- Gd3Lu13O24 in C2: r2SCAN and HSE06 electronic permittivity 3.66, ionic permittivity 9.11, refractive index 1.91, birefringence 0.002, reflectance below the gap 0.098, electronic polarisability 63.8 Å³ per formula unit
- CaTa2O6 in C2/m: DFT (r2SCAN) highest polar longitudinal frequency 890 cm-1
- BP in R-3m, evaluated at temperature T = 300 K: DFT (r2SCAN) frequency below which heat is carried in 100 nm grains (50%) 275 cm-1, frequency below which heat is carried in 100 nm grains (90%) 408 cm-1
- 8H-ZnS: DFT (r2SCAN) rms displacement at 298 K (Zn, c) 0.102 Å, rms displacement at 298 K (Zn, perpendicular to c) 0.102 Å, rms displacement at 298 K (S, c) 0.090 Å, rms displacement at 298 K (S, perpendicular to c) 0.090 Å
- ZnCoGeO4 in P4122: r2SCAN+U vibrational free energy (50 K) 70 meV/atom, vibrational free energy (100 K) 68 meV/atom, vibrational free energy (200 K) 61 meV/atom, vibrational free energy (298 K) 47 meV/atom, vibrational free energy (600 K) -33 meV/atom, vibrational free energy (1000 K) -194 meV/atom
- TiS in P-6m2, evaluated at temperature T = 300 K: DFT (r2SCAN) (remark: metallic, and in good metals electrons carry most of the heat; the lattice part leaves out scattering by electrons, so may be too high) lattice thermal conductivity 65 W/(m K), isotopically pure lattice thermal conductivity 79 W/(m K), lattice thermal conductivity in 100 nm grains 36 W/(m K), lattice thermal diffusivity 27 mm²/s, isochoric heat capacity 2.38 MJ/(m³ K), heat capacity weighted anharmonic linewidth percent of frequency 0.21; vs measured: TiS (α): thermal conductivity = 4.81 W/(m K)
- L12 Ni3Cu, Ni 2p photoelectron line, reference: NiAl, in space group 221: DFT (r2SCAN) binding energy from the Fermi level 851.97 eV, binding energy shift -0.83 eV, initial state part of the shift -0.25 eV, screening part of the shift -0.58 eV
- Li2ZnGeO4 in Pmn21, at 600 K: DFT (r2SCAN) cubic forces at classical thermal displacements percent of harmonic 26, four phonon percent of heat carrying phonons scattering 10, tunnelling percent of conductivity 6